Computed values

- tetragonal AlGa2AgLa (space group I-4m2), (100) surface plane, d_slab = 4.3 Å: DFT-r2SCAN work function 3.80 eV
- Al2IrSc, film, in (001) orientation,, approximately 14 Å thick, indexed in the ordered unit cell, with Ga on the outermost Al sites: DFT-PBEsol work function 4.29 eV
- SrMgGa4 (space group P-6m2), (11-20) surface, 4.4 Å film: r2SCAN+D3(BJ) work function 3.67 eV
- hexagonal Ga2RhSr6 (space group P-62m), (10-10) surface plane, d_slab = 22.9 Å: BEEF-vdW work function 2.63 eV
- rhombohedral Al3Ag4 (space group R3m), (11-20) surface plane, d_slab = 4.4 Å: DFT (LDA) work function 4.41 eV
- tetragonal InZnLa2 (space group P4/mmm), (110) surface plane, d_slab = 13.3 Å: rev-vdW-DF2 work function 3.30 eV
- orthorhombic Zn6TiZr5 (space group Cmmm), (010) surface plane, d_slab = 6.9 Å: DFT-HSE06 work function 4.03 eV
- PdV2S2Se4 (space group C2/m), sheet, 2 layers: DFT-HSE06 (remark: doubtful) work function 5.36 eV
- orthorhombic SnZr3 (space group Cmcm), (001) surface plane, d_slab = 5.1 Å: MGGAC work function 4.07 eV
- Sc2Hf2Zr (space group R-3m), (10-11) surface, 8.2 Å film: optB88-vdW work function 3.72 eV
- NiPt2Y3, film, in (110) orientation,, ≈12-Å-thick layer, film plane {110} in the underlying cubic frame, outermost Pt exchanged for Co: SG4 work function 3.21 eV
- hexagonal ZrSc2O (space group P6_3/mmc), (11-20) surface plane, d_slab = 6.3 Å: DFT-r2SCAN work function 3.22 eV
- tetragonal Zn2Ni4La (space group I4/mmm), (100) surface plane, d_slab = 9.3 Å: DFT-r2SCAN work function 4.00 eV
- monoclinic Pd5Se4 (space group P2_1/c), (010) surface plane, d_slab = 9.2 Å: DFT-HSE06 work function 5.08 eV
- tetragonal Al3Ni2V (space group P4/mmm), (110) surface plane, d_slab = 3.9 Å: WC work function 4.23 eV
- trigonal AlCuW (space group P3_112), (0001) surface plane, d_slab = 4.2 Å: DFT-PBEsol work function 4.65 eV
- orthorhombic Ni2CoVSi5 (space group Imm2), (100) surface plane, d_slab = 7.6 Å: DFT (LDA) work function 4.89 eV
- TaMo2CN2 (space group P-6m2), (11-20) surface, 4.3 Å film: optB88-vdW work function 4.47 eV
- trigonal VTaN (space group P3m1), (11-20) surface plane, d_slab = 7.5 Å: r2SCAN+SOC work function 3.67 eV
- tetragonal ZnAuYLa (space group P4mm), (110) surface plane, d_slab = 10.2 Å: DFT-PBEsol work function 3.20 eV
- orthorhombic Ga5Cu2Ba (space group Immm), (010) surface plane, d_slab = 17.7 Å: DFT-PBEsol work function 4.02 eV
- triclinic GaPd8Te2 (space group P-1), (010) surface plane, d_slab = 12.0 Å: r2SCAN+SOC work function 4.59 eV
- tetragonal Ga5Sc4Ca (space group P4/mmm), (110) surface plane, d_slab = 9.5 Å: DFT-PBEsol work function 3.60 eV
- hexagonal Ni3Mg2As (space group P6_3/mmc), (10-10) surface plane, d_slab = 4.3 Å: DFT-PBEsol work function 4.02 eV